First-principles data

LaAg5F8 (I-4m2) was studied in r²SCAN (remark: has imaginary modes), where its softest phonon mode frequency (negative if unstable) equals -10 cm^-1 and its ω_max equals 418 cm^-1.